Simulation summary

compound; symmetry; system; theory; remark; result
In-Ga-Zn oxide (amorphous, 2:3:1 metal atomic ratio); -; "O atom (neighbours Ga at 1.76 Å (which has 3 O), In at 2.06 Å (6 O), Zn at 2.17 Å (5 O); 3.11 Å from the defect) at an O vacancy (charge +2; the missing O was bonded to 2 In and 2 Ga; nearest metals Ga at 2.4 Å, In at 2.5 Å, Ga at 2.6 Å, In at 2.9 Å and In at 3.6 Å)"; r2SCAN with half a core hole; "such values missed their lab check; a learned potential made the glass"; "O K-edge NEXAFS onset shift referenced to the same atom without the defect -1.24 eV; O K-edge XAS spectral centroid relative to that of the same atom in the absence of the defect -0.22 eV"
zinc-blende BN; -; defect pair of a missing B atom and C on the B site, charge +1, spin 3/2, about Cs symmetry, nucleus: C with 4 N at 1.45 to 1.52 Å, part of the defect, 4.08 Å from the atom with the most spin; DD-PBE0 on HSE06 geometries; -; "isotropic HFCC for ¹³C -5.19 MHz; b(¹³C) (where A∥ = a + 2b) 0.62 MHz; Voronoi spin population of the atom -0.006 electrons"
Ti2CN; I41/amd; Cl trapped at a vacancy of C, Cl next to 6 Ti and 5 N and 7 C, one N atom moved from its own site to a site of C; r²SCAN; -; "closest Cl-Ti contact 2.37 Å; closest Cl-N contact 3.00 Å; closest Cl-C contact 3.02 Å; distance from Cl to the nearest ideal N lattice site (vacant) 0.02 Å"
Ag in the Σ7 (0001) twist grain boundary of HCP Ru; -; 1.33 nm² per solute atom; r²SCAN; not checked against measurements; surface binding energy of the solute relative to a substitutional site in bulk Ru, negative for binding, for the site inherited from the cleaved boundary -1.77 eV
1T-HfS2; P-3m1; Co on Hf's site; DD-RSH-CAM; this method missed its lab check; "highest thermodynamically stable charge state 0.00 e; lowest thermodynamically stable charge state -2 e"
amorphous In-Ga oxide (In:Ga = 1:5); -; "In atom (neighbours O at 2.05, 2.06, 2.08, 2.12 and 2.57 Å; nearest metal In at 3.04 Å; 2.8 Å from the defect) at an O vacancy with one H 2.8 Å away (charge 0; as H on metal; the missing O was bonded to 1 In and 2 Ga; the metals nearest to the vacant site are Ga at 2.1 Å, In at 2.2 Å, Ga at 2.6 Å, In at 2.8 Å and Ga at 3.2 Å)"; LAK on r2SCAN geometries; "not checked against measurements; a learned potential made the glass; the isotropic part lacks core polarization; this form is never the stable one in HSE06"; "isotropic hyperfine interaction with the indium-115 nucleus 561 MHz; principal ¹¹⁵In hyperfine coupling constant of least magnitude 536 MHz; ¹¹⁵In hyperfine interaction along the principal axis of second-strongest coupling 540 MHz; principal hyperfine parameter Aii of ¹¹⁵In (largest in magnitude) 607 MHz"
Ga2O3; C2/m; cleavage through a sheet of interstitial H in the (100) plane, β-gallia-type structure, axes b < c < a, β = 104°, 5.64 H per nm² or 1 per primitive cell of the plane, neutral cell, cut between atomic planes 1.83 Å apart, with O outermost on both sides, with H in the crystal before cleaving; r²SCAN; -; "partial charge on hydrogen from Bader analysis 0.63 e; closest H-O contact 0.980 Å; out-of-plane expansion at the sheet 0.41 Å"
In-Ga-Zn oxide (amorphous, 4:2:3 metal atomic ratio); -; "O atom (bonded to 1 In, 1 Ga and 1 Zn; 3.72 Å from the defect) at an O vacancy with one H 2.2 Å away (charge -1; as H on metal; the missing O was bonded to 1 In, 1 Ga and 2 Zn; the metals nearest to the vacant site are Zn at 1.4 Å, Ga at 1.5 Å, Zn at 2.0 Å, In at 2.4 Å and Zn at 3.4 Å)"; LAK on r2SCAN geometries; "such values missed their lab check; a learned potential made the glass; it may ionize in a larger cell; metals trap two of the electrons, and in HSE06 such forms are almost never as stable as charge +1"; ¹⁷O C_Q 3.91 MHz